We ran BEEF-vdW on rev-vdW-DF2 geometries on an ordered monolayer of the thiol C11H22S (R-SH → RS* + H*, R = undec-10-enyl, H* on a surface anion) on (-111) face of bare monoclinic ZrO2 (coverage 2.25 molecules nm⁻², 1 per surface cell) (remark: not checked against measurements) and found that its reaction energy per molecule (from the uncoated surface and the gas, negative if favourable) is -1.63 eV.